Task: estimate the WC result for Ba2SH2 (P-3m1).
Answer: elastic constant C44 24.29 GPa, Poisson's ratio (Hill average) 0.268, longitudinal speed of sound in a polycrystal 4.090 km/s, transverse speed of sound in a polycrystal 2.302 km/s and elastic Debye temperature 261.6 K

Q: What does hybrid DFT (HSE06) give for CuAgCd4Ga2Se8 (Pm)?
A: The energy of mixing from AgCd2GaSe4 and CuCd2GaSe4 in the Pmn21 structure is 3.022 meV/atom.

Task: estimate the hybrid DFT (HSE06) result for neutral antisite P on the Ga sublattice (P_Ga) (site 1 of 2) in InGa2P3 (R3) (24-atom cell, μ_i = μ_i(pure element)).
Answer: formation energy 2.71 eV

Q: What does DFT (r2SCAN) give for the (010) surface of GdNbO4 (P2/c) (10.9 Å film)?
A: The electron affinity is 3.56 eV.